Calculated properties

1. InGaZnO4 in the amorphous phase, In atom (bonded to 5 O and 1 H; to 6 O without the defect; 2.28 Å from the defect) at an O vacancy holding one H (charge +1; as H on metal; the missing O was bonded to 1 In, 2 Ga and 1 Zn; nearest metals Ga at 1.8 Å, Zn at 2.1 Å, In at 2.3 Å, Ga at 2.3 Å and Ga at 3.4 Å): r²SCAN (remark: not checked against measurements; a learned potential made the glass; without the cell's charged background, about 0.2 eV higher per unit of positive charge; with the core hole its sign may differ) initial-state chemical shift of the In 1s binding energy from its mean in the defect-free film 0.41 eV, initial-state In 1s core-level binding energy shift relative to the same atom in the defect-free structure 0.39 eV